Calculated properties

## MoCs2I3Br3 (No. 164), +2% (0001) biaxial strain
PET-OMat-S (machine-learned potential) results
volume: 44 Å³ per atom